Simulation summary

Formula & Space group & System & Method & Remark & Density of states within about 0.2 eV of the Fermi level [states/eV per atom] \\
\hline
AuGa & Pnma & - & GGA-PBEsol & - & 0.254 \\
NiZnSb & F-43m & (110) surface, 8.3 Å film & GGA-PBEsol & doubtful & 0.531 \\
C40 NbSi$_2$(0001) surface & - & 6.6 Å thick film & r²SCAN & - & 0.851 \\
TaVS$_5$ & Pmm2 & two-dimensional (2D) nanosheet, thickness of 2 layers & GGA-PBE & - & 0.262 \\